Within r²SCAN+rVV10, monoclinic NbTeSeI2 in #12 is found to have an exfoliation energy of 15.6 meV/Å², an exfoliation energy of 69 meV/atom and a layer ionisation energy of 5.13 eV.
Within r²SCAN+rVV10, rhombohedral Ba2CuAl in #160 is found to have an exfoliation energy of 29.1 meV/Å², an exfoliation energy of 128 meV/atom, a layer states at Fermi level of 0.22 per eV per atom, a layer band overlap of 0.21 eV and a layer work function of 2.38 eV.
Within r²SCAN+rVV10, ZrTi2Se6 in C2/m is found to have an exfoliation energy of 18.0 meV/Å², an exfoliation energy of 69 meV/atom, an exfoliation energy from a better stacking of 20.8 meV/Å² and a layer ionisation energy of 5.51 eV.
Within r²SCAN+rVV10, monoclinic Ni2FeTe3 in #11 is found to have an exfoliation energy of 26.1 meV/Å², an exfoliation energy of 83 meV/atom, a layer states at Fermi level of 0.41 per eV per atom, a layer work function of 4.68 eV and a layer net moment of 2.85 μB per formula unit.
SnNb4Se8 in C2/m was studied in r²SCAN+rVV10, where its exfoliation energy equals 26.7 meV/Å², its exfoliation energy equals 43 meV/atom, its layer states at Fermi level equals 0.45 per eV per atom, its layer work function equals 5.65 eV and its layer thickness between outermost nuclei equals 10.91 Å.
Within r²SCAN+rVV10, Sb2Te2Se in R-3m is found to have an exfoliation energy of 19.6 meV/Å², an exfoliation energy of 60 meV/atom and a layer ionisation energy of 5.08 eV.
Within r²SCAN+rVV10, monoclinic Nb2PdSe2S4 in #12 is found to have an exfoliation energy of 23.0 meV/Å², an exfoliation energy of 78 meV/atom, a layer states at Fermi level of 0.18 per eV per atom, a layer band overlap of 0.36 eV and a layer work function of 5.68 eV.
Within r²SCAN+rVV10, rhombohedral Mn3IrTe8 in #166 is found to have an exfoliation energy of 23.2 meV/Å², an exfoliation energy of 99 meV/atom, an exfoliation energy from a better stacking of 24.9 meV/Å², a layer states at Fermi level of 0.35 per eV per atom and a layer work function of 4.97 eV.
monoclinic RhHfTe4 in #10 was studied in r²SCAN+rVV10, where its exfoliation energy equals 20.0 meV/Å², its exfoliation energy equals 82 meV/atom, its exfoliation energy from a better stacking equals 20.8 meV/Å², its layer states at Fermi level equals 0.33 per eV per atom and its layer work function equals 4.99 eV.
Within r²SCAN+rVV10, monoclinic NbVS4 in #6 is found to have an exfoliation energy of 22.2 meV/Å², an exfoliation energy of 68 meV/atom, a layer ionisation energy of 6.54 eV and a layer electron affinity of 5.91 eV.
Within r²SCAN+rVV10, rhombohedral Hf2SbSe2 in #166 is found to have an exfoliation energy of 20.6 meV/Å², an exfoliation energy of 53 meV/atom, a layer states at Fermi level of 0.40 per eV per atom, a layer work function of 4.58 eV and a layer thickness between outermost nuclei of 6.57 Å.
Within r²SCAN+rVV10, hexagonal lanthanum dibromide in #194 is found to have an exfoliation energy of 12.6 meV/Å², an exfoliation energy of 61 meV/atom, a layer ionisation energy of 4.44 eV and a layer electron affinity of 3.54 eV.
triclinic Tm2Te5O13 in #2 was studied in r²SCAN+rVV10 (remark: 4f levels left out), where its exfoliation energy equals 49.2 meV/Å², its exfoliation energy equals 69 meV/atom, its layer ionisation energy equals 5.80 eV and its layer electron affinity equals 2.23 eV.
Within r²SCAN+rVV10, rhombohedral Pt3GaO8 in #166 is found to have an exfoliation energy of 26.2 meV/Å², an exfoliation energy of 72 meV/atom, an exfoliation energy from a better stacking of 27.6 meV/Å² and a layer states at Fermi level of 0.47 per eV per atom.
Within r²SCAN+rVV10, monoclinic C9H4FeN2O4 in #14 is found to have an exfoliation energy of 28.0 meV/Å², an exfoliation energy of 37 meV/atom, a layer ionisation energy of 3.96 eV and a layer electron affinity of 2.87 eV.
monoclinic Ta2VSe6 in #12 was studied in r²SCAN+rVV10, where its exfoliation energy equals 20.2 meV/Å², its exfoliation energy equals 73 meV/atom and its exfoliation energy from a better stacking equals 21.8 meV/Å².